Relaxed structures from a DFT study of SiMe4 adsorbed on Si(100)-(2×1), with one NH2 and one H on each dimer, and every NH2 on the same side of the row

They can include metastable forms and reference structures, such as a clean host or a free molecule. Learned potentials proposed many of the starting structures, and made any amorphous part.

A slab (C4H40N4Si57), relaxed in r2SCAN+rVV10 with the first 32 atoms held:
105
Lattice="10.8715 0 0 0 10.8715 0 0 0 32" pbc="T T F"
H 0.806 0.806 5.006
H 6.239 0.804 5
H 1.912 1.912 5.006
H 7.35 1.914 5
H 3.524 3.524 5.006
H 8.957 3.522 5
H 4.63 4.63 5.006
H 10.068 4.632 5
H 0.804 6.239 5
H 6.242 6.242 5.006
H 7.348 7.348 5.006
H 1.914 7.35 5
H 3.522 8.957 5
H 8.959 8.959 5.006
H 4.632 10.068 5
H 10.066 10.066 5.006
Si 0 0 5.928
Si 5.436 0 5.928
Si 2.718 2.718 5.928
Si 8.154 2.718 5.928
Si 0 5.436 5.928
Si 5.436 5.436 5.928
Si 2.718 8.154 5.928
Si 8.154 8.154 5.928
Si 4.077 1.359 7.287
Si 9.513 1.359 7.287
Si 1.359 4.077 7.287
Si 6.795 4.077 7.287
Si 4.077 6.795 7.287
Si 9.513 6.795 7.287
Si 1.359 9.513 7.287
Si 6.795 9.513 7.287
Si 8.13 0.023 8.644
Si 5.456 2.694 8.644
Si 10.85 2.742 8.644
Si 8.18 5.414 8.642
Si 2.694 5.457 8.646
Si 0.022 8.129 8.643
Si 5.413 8.178 8.642
Si 2.74 10.854 8.645
Si 1.361 1.365 9.925
Si 4.071 4.071 9.923
Si 6.801 6.799 9.915
Si 9.51 9.509 9.918
Si 6.792 1.358 10.082
Si 9.517 4.081 10.082
Si 1.354 6.79 10.084
Si 4.077 9.515 10.078
Si 5.451 5.425 11.22
Si 8.156 8.152 11.245
Si 0.005 10.864 11.229
Si 2.713 2.721 11.259
Si 8.163 2.713 11.472
Si 0.004 5.428 11.495
Si 2.719 8.151 11.471
Si 5.44 10.863 11.484
Si 9.579 1.266 12.71
Si 4.008 1.422 12.731
Si 6.729 4.142 12.715
Si 4.157 6.71 12.69
Si 9.442 6.867 12.735
Si 6.861 9.426 12.74
Si 1.284 9.575 12.721
Si 1.423 3.996 12.765
Si 2.205 0.497 13.935
Si 4.922 3.236 13.917
Si 7.642 5.939 13.939
Si 10.363 8.665 13.947
Si 0.474 2.181 13.973
Si 3.212 4.97 13.96
Si 5.914 7.625 13.962
Si 8.643 10.362 13.97
H 2.563 0.106 15.336
H 5.321 2.855 15.309
H 8.01 5.556 15.341
H 10.743 8.297 15.346
N 2.777 5.598 15.516
N 10.814 2.427 15.62
N 5.369 7.914 15.6
N 8.177 10.713 15.613
H 7.267 0.265 15.743
H 4.578 8.543 15.678
H 10.028 3.051 15.752
H 3.49 6.141 15.991
H 8.863 0.355 16.154
H 2.277 5.013 16.169
H 6.083 8.237 16.243
H 5.015 0.383 16.298
H 0.651 2.628 16.313
H 3.096 2.692 16.629
C 4.922 0.118 17.356
H 6.116 3.201 17.41
H 4.144 10.225 17.432
H 2.099 1.671 17.681
C 2.921 2.392 17.666
H 5.864 10.542 17.683
H 2.614 3.275 18.234
Si 4.467 1.612 18.392
C 5.872 2.848 18.413
H 6.774 2.405 18.843
H 5.616 3.722 19.017
C 4.106 1.055 20.143
H 3.281 0.34 20.17
H 4.977 0.571 20.59
H 3.834 1.899 20.781

A slab (C4H40N4Si57), relaxed in r2SCAN+rVV10 with the first 32 atoms held:
105
Lattice="10.8715 0 0 0 10.8715 0 0 0 32" pbc="T T F"
H 0.806 0.806 5.006
H 6.239 0.804 5
H 1.912 1.912 5.006
H 7.35 1.914 5
H 3.524 3.524 5.006
H 8.957 3.522 5
H 4.63 4.63 5.006
H 10.068 4.632 5
H 0.804 6.239 5
H 6.242 6.242 5.006
H 7.348 7.348 5.006
H 1.914 7.35 5
H 3.522 8.957 5
H 8.959 8.959 5.006
H 4.632 10.068 5
H 10.066 10.066 5.006
Si 0 0 5.928
Si 5.436 0 5.928
Si 2.718 2.718 5.928
Si 8.154 2.718 5.928
Si 0 5.436 5.928
Si 5.436 5.436 5.928
Si 2.718 8.154 5.928
Si 8.154 8.154 5.928
Si 4.077 1.359 7.287
Si 9.513 1.359 7.287
Si 1.359 4.077 7.287
Si 6.795 4.077 7.287
Si 4.077 6.795 7.287
Si 9.513 6.795 7.287
Si 1.359 9.513 7.287
Si 6.795 9.513 7.287
Si 8.131 0.023 8.642
Si 5.454 2.695 8.644
Si 10.85 2.742 8.646
Si 8.179 5.415 8.643
Si 2.695 5.458 8.644
Si 0.022 8.128 8.642
Si 5.414 8.178 8.644
Si 2.743 10.851 8.644
Si 1.365 1.364 9.922
Si 4.072 4.075 9.924
Si 6.798 6.797 9.919
Si 9.508 9.507 9.915
Si 6.793 1.358 10.079
Si 9.517 4.082 10.084
Si 1.356 6.79 10.082
Si 4.078 9.514 10.082
Si 5.444 5.43 11.229
Si 8.156 8.151 11.246
Si 0.011 10.856 11.22
Si 2.717 2.721 11.257
Si 8.157 2.716 11.471
Si 0.008 5.431 11.494
Si 2.723 8.143 11.472
Si 5.446 10.866 11.484
Si 9.599 1.279 12.691
Si 4.015 1.426 12.729
Si 6.733 4.151 12.721
Si 4.17 6.727 12.712
Si 9.441 6.864 12.734
Si 6.882 9.446 12.741
Si 1.294 9.577 12.714
Si 1.441 4.012 12.762
Si 2.201 0.513 13.916
Si 4.939 3.228 13.935
Si 7.644 5.943 13.947
Si 10.37 8.664 13.939
Si 0.469 2.224 13.959
Si 3.254 4.958 13.974
Si 5.946 7.662 13.971
Si 8.683 10.393 13.962
H 2.583 0.113 15.307
H 5.33 2.869 15.336
H 8.012 5.563 15.345
H 10.752 8.296 15.341
N 10.721 2.666 15.517
N 8.397 0.067 15.6
N 3.005 5.477 15.624
N 5.595 8.126 15.614
H 7.777 0.864 15.678
H 5.162 9.031 15.742
H 2.365 6.249 15.765
H 10.18 1.958 15.999
H 0.44 3.169 16.163
H 5.084 7.436 16.154
H 8.066 10.227 16.242
H 5.042 0.399 16.281
H 2.825 4.76 16.315
H 2.731 2.305 16.653
C 5.311 0.475 17.339
H 6.075 1.253 17.424
H 2.224 10.149 17.395
C 3.036 2.467 17.691
H 3.755 3.291 17.711
H 5.761 10.401 17.651
H 2.155 2.767 18.267
Si 3.822 0.912 18.39
C 2.591 10.374 18.399
H 3.045 9.465 18.802
H 1.725 10.613 19.021
C 4.392 1.245 20.143
H 5.108 2.069 20.178
H 4.878 0.366 20.572
H 3.553 1.506 20.792

A slab (C4H40N4Si57), relaxed in r2SCAN+rVV10 with the first 32 atoms held:
105
Lattice="10.8715 0 0 0 10.8715 0 0 0 32" pbc="T T F"
H 0.806 0.806 5.006
H 6.239 0.804 5
H 1.912 1.912 5.006
H 7.35 1.914 5
H 3.524 3.524 5.006
H 8.957 3.522 5
H 4.63 4.63 5.006
H 10.068 4.632 5
H 0.804 6.239 5
H 6.242 6.242 5.006
H 7.348 7.348 5.006
H 1.914 7.35 5
H 3.522 8.957 5
H 8.959 8.959 5.006
H 4.632 10.068 5
H 10.066 10.066 5.006
Si 0 0 5.928
Si 5.436 0 5.928
Si 2.718 2.718 5.928
Si 8.154 2.718 5.928
Si 0 5.436 5.928
Si 5.436 5.436 5.928
Si 2.718 8.154 5.928
Si 8.154 8.154 5.928
Si 4.077 1.359 7.287
Si 9.513 1.359 7.287
Si 1.359 4.077 7.287
Si 6.795 4.077 7.287
Si 4.077 6.795 7.287
Si 9.513 6.795 7.287
Si 1.359 9.513 7.287
Si 6.795 9.513 7.287
Si 8.13 0.023 8.642
Si 5.453 2.697 8.645
Si 10.85 2.742 8.645
Si 8.18 5.414 8.643
Si 2.694 5.457 8.645
Si 0.023 8.127 8.642
Si 5.413 8.178 8.643
Si 2.741 10.853 8.644
Si 1.364 1.365 9.924
Si 4.07 4.074 9.927
Si 6.799 6.798 9.915
Si 9.51 9.507 9.914
Si 6.791 1.358 10.077
Si 9.519 4.083 10.084
Si 1.356 6.791 10.083
Si 4.076 9.514 10.081
Si 5.445 5.433 11.226
Si 8.158 8.151 11.241
Si 0.01 10.857 11.222
Si 2.712 2.722 11.262
Si 8.158 2.715 11.467
Si 0.01 5.431 11.497
Si 2.721 8.146 11.475
Si 5.442 10.866 11.481
Si 9.596 1.281 12.691
Si 4.007 1.42 12.732
Si 6.736 4.152 12.713
Si 4.175 6.732 12.71
Si 9.441 6.865 12.733
Si 6.882 9.446 12.731
Si 1.292 9.58 12.72
Si 1.44 4.013 12.772
Si 2.196 0.511 13.932
Si 4.94 3.226 13.92
Si 7.645 5.94 13.943
Si 10.363 8.668 13.94
Si 0.463 2.223 13.965
Si 3.261 4.965 13.972
Si 5.956 7.665 13.968
Si 8.673 10.397 13.96
H 2.564 0.109 15.328
H 5.341 2.853 15.313
H 8.01 5.561 15.342
H 10.743 8.299 15.342
N 10.697 2.653 15.518
N 8.367 0.066 15.597
N 3.033 5.517 15.615
N 5.641 8.144 15.61
H 7.763 0.876 15.675
H 2.451 6.337 15.733
H 5.251 9.065 15.761
H 10.132 1.942 15.97
H 0.435 3.095 16.192
H 5.153 7.469 16.186
H 8.02 10.224 16.228
H 5.181 0.552 16.34
H 2.791 4.83 16.316
H 3.028 2.665 16.523
C 4.982 0.274 17.379
H 5.971 3.449 17.435
H 4.21 10.371 17.375
H 2.033 1.705 17.611
C 2.846 2.435 17.577
H 5.892 10.708 17.799
H 2.505 3.342 18.087
Si 4.402 1.753 18.375
C 5.729 3.071 18.431
H 6.65 2.682 18.873
H 5.408 3.922 19.037
H 3.235 0.424 20.125
C 4.005 1.199 20.119
H 4.889 0.79 20.615
H 3.642 2.031 20.727

A slab (C4H40N4Si57), relaxed in r2SCAN+rVV10 with the first 32 atoms held:
105
Lattice="10.8715 0 0 0 10.8715 0 0 0 32" pbc="T T F"
H 0.806 0.806 5.006
H 6.239 0.804 5
H 1.912 1.912 5.006
H 7.35 1.914 5
H 3.524 3.524 5.006
H 8.957 3.522 5
H 4.63 4.63 5.006
H 10.068 4.632 5
H 0.804 6.239 5
H 6.242 6.242 5.006
H 7.348 7.348 5.006
H 1.914 7.35 5
H 3.522 8.957 5
H 8.959 8.959 5.006
H 4.632 10.068 5
H 10.066 10.066 5.006
Si 0 0 5.928
Si 5.436 0 5.928
Si 2.718 2.718 5.928
Si 8.154 2.718 5.928
Si 0 5.436 5.928
Si 5.436 5.436 5.928
Si 2.718 8.154 5.928
Si 8.154 8.154 5.928
Si 4.077 1.359 7.287
Si 9.513 1.359 7.287
Si 1.359 4.077 7.287
Si 6.795 4.077 7.287
Si 4.077 6.795 7.287
Si 9.513 6.795 7.287
Si 1.359 9.513 7.287
Si 6.795 9.513 7.287
Si 8.13 0.023 8.643
Si 5.456 2.695 8.643
Si 10.85 2.742 8.645
Si 8.178 5.414 8.643
Si 2.694 5.459 8.644
Si 0.022 8.13 8.643
Si 5.413 8.178 8.644
Si 2.741 10.851 8.644
Si 1.363 1.363 9.922
Si 4.074 4.076 9.921
Si 6.797 6.798 9.918
Si 9.51 9.51 9.918
Si 6.791 1.357 10.081
Si 9.514 4.079 10.082
Si 1.357 6.793 10.082
Si 4.077 9.515 10.083
Si 2.72 2.72 11.249
Si 5.441 5.433 11.23
Si 8.155 8.153 11.243
Si 0.005 10.864 11.228
Si 8.157 2.712 11.474
Si 0.007 5.43 11.486
Si 2.723 8.147 11.476
Si 5.441 10.866 11.487
Si 9.602 1.29 12.71
Si 4.009 1.431 12.733
Si 1.449 4.016 12.746
Si 6.727 4.147 12.718
Si 4.17 6.729 12.716
Si 9.443 6.864 12.728
Si 6.884 9.447 12.74
Si 1.29 9.58 12.718
Si 2.2 0.509 13.929
Si 4.933 3.232 13.941
Si 7.642 5.941 13.936
Si 10.366 8.661 13.938
Si 0.501 2.233 13.966
Si 3.247 4.964 13.977
Si 5.949 7.667 13.972
Si 8.682 10.393 13.968
H 2.578 0.121 15.324
H 5.332 2.867 15.336
H 8.019 5.557 15.334
H 10.749 8.288 15.339
N 8.391 0.036 15.611
N 0.14 2.695 15.604
N 2.974 5.494 15.616
N 5.612 8.131 15.615
H 7.814 0.863 15.707
H 10.6 3.609 15.74
H 2.416 6.331 15.728
H 5.217 9.05 15.762
H 10.507 2.012 16.157
H 5.106 7.453 16.172
H 8.027 10.198 16.235
H 4.958 0.411 16.335
H 2.665 4.792 16.278
H 2.699 2.491 16.792
C 5.262 0.491 17.384
H 6.079 1.216 17.432
H 2.1 10.408 17.516
H 3.931 3.401 17.688
H 5.658 10.395 17.706
C 3.143 2.649 17.779
H 2.359 3.053 18.426
Si 3.835 1.051 18.466
C 2.505 10.605 18.511
H 2.895 9.664 18.907
H 1.672 0.039 19.15
C 4.476 1.34 20.202
H 5.247 2.114 20.217
H 4.912 0.43 20.622
H 3.674 1.659 20.872

A slab (H28N4Si56), relaxed in r2SCAN+rVV10 with the first 32 atoms held:
88
Lattice="10.8715 0 0 0 10.8715 0 0 0 28" pbc="T T F"
H 0.806 0.806 5.006
H 6.239 0.804 5
H 1.912 1.912 5.006
H 7.35 1.914 5
H 3.524 3.524 5.006
H 8.957 3.522 5
H 4.63 4.63 5.006
H 10.068 4.632 5
H 0.804 6.239 5
H 6.242 6.242 5.006
H 7.348 7.348 5.006
H 1.914 7.35 5
H 3.522 8.957 5
H 8.959 8.959 5.006
H 4.632 10.068 5
H 10.066 10.066 5.006
Si 0 0 5.928
Si 5.436 0 5.928
Si 2.718 2.718 5.928
Si 8.154 2.718 5.928
Si 0 5.436 5.928
Si 5.436 5.436 5.928
Si 2.718 8.154 5.928
Si 8.154 8.154 5.928
Si 4.077 1.359 7.287
Si 9.513 1.359 7.287
Si 1.359 4.077 7.287
Si 6.795 4.077 7.287
Si 4.077 6.795 7.287
Si 9.513 6.795 7.287
Si 1.359 9.513 7.287
Si 6.795 9.513 7.287
Si 8.131 0.023 8.644
Si 5.457 2.695 8.644
Si 10.849 2.742 8.645
Si 8.18 5.413 8.641
Si 2.694 5.458 8.645
Si 0.022 8.13 8.643
Si 5.413 8.177 8.643
Si 2.739 10.854 8.644
Si 1.36 1.364 9.925
Si 4.073 4.073 9.921
Si 6.8 6.796 9.915
Si 9.512 9.511 9.919
Si 6.795 1.361 10.082
Si 9.515 4.08 10.083
Si 1.354 6.791 10.084
Si 4.076 9.516 10.078
Si 5.451 5.424 11.224
Si 8.157 8.15 11.24
Si 0.006 10.865 11.234
Si 2.715 2.722 11.254
Si 8.163 2.715 11.478
Si 0.003 5.429 11.493
Si 2.719 8.151 11.472
Si 5.441 10.866 11.478
Si 9.58 1.268 12.718
Si 4.014 1.43 12.725
Si 6.727 4.142 12.725
Si 4.156 6.711 12.693
Si 9.442 6.868 12.732
Si 6.86 9.425 12.729
Si 1.285 9.573 12.725
Si 1.423 3.995 12.759
Si 2.22 0.496 13.929
Si 4.919 3.237 13.932
Si 7.642 5.944 13.939
Si 10.361 8.665 13.949
Si 0.488 2.175 13.972
Si 3.208 4.968 13.957
Si 5.913 7.632 13.961
Si 8.636 10.358 13.966
H 2.589 0.126 15.336
H 5.3 2.858 15.332
H 8.014 5.568 15.341
H 10.736 8.295 15.348
N 2.748 5.588 15.508
N -0.001 2.406 15.634
N 5.372 7.928 15.597
N 8.137 10.692 15.604
H 7.255 0.306 15.704
H 4.545 8.508 15.68
H 10.138 3.078 15.82
H 3.455 6.101 16.02
H 2.189 5.023 16.13
H 8.831 0.282 16.181
H 6.077 8.279 16.235
H 0.723 2.486 16.334
